DFT results

[r²SCAN] K4ZnO3 in C2/m: ρ_calc = 2.72 g/cc, energy above the lowest-energy combination of other phases = 94 meV atom⁻¹, cohesive energy (E_coh) = 2.97 eV per atom
[GGA-PBE] RbHf2AsS3 in Pm: ρ_calc = 5.11 g/cc, energy above the lowest-energy combination of other phases = -58 meV atom⁻¹, cohesive energy (E_coh) = 5.04 eV per atom
[rev-vdW-DF2] BH4Li in I-4: ρ_calc = 0.71 g/cc, energy above the lowest-energy combination of other phases = 22 meV atom⁻¹; vs experiment: BH4Li (Pnma): density = 0.666 g/cm³
[r²SCAN] B4ReU in Cmmm: ρ_calc = 12.55 g/cc, energy above the lowest-energy combination of other phases = -25 meV atom⁻¹, Fermi-level density of states = 0.33 per eV per atom
[r²SCAN] F4N2SrTh2 in P-3m1: ρ_calc = 7.63 g/cc, energy above the lowest-energy combination of other phases = 5 meV atom⁻¹, cohesive energy (E_coh) = 6.47 eV per atom
[r²SCAN+rVV10] Cl4GaNa in I-4: ρ_calc = 2.33 g/cc, energy above the lowest-energy combination of other phases = 40 meV atom⁻¹, cohesive energy (E_coh) = 3.22 eV per atom
[r²SCAN] Rb2Li2HfSe4 in C2/m: ρ_calc = 4.89 g/cc, energy above the lowest-energy combination of other phases = 7 meV atom⁻¹, cohesive energy (E_coh) = 3.87 eV per atom
[r²SCAN] Ni2HgIn9 in P6/mmm: ρ_calc = 8.02 g/cc, cohesive energy (E_coh) = 2.71 eV per atom, Fermi-level density of states = 0.23 per eV per atom